Computed values

crystal  symmetry  case  method  magnetic moment per atom [μB/atom]  measured
L21 GaCo2Ta  -  -3.6% biaxial strain in the (001) plane, other dimensions held  PBEsol+SOC  0.4  -
PtNi  Pm-3m, #221  on the lattice of NiAl  LAK  0.6  unstrained PtNi (disordered, Fm-3m): saturation moment per atom = 0.25 μB (disordered, vibrating sample magnetometer)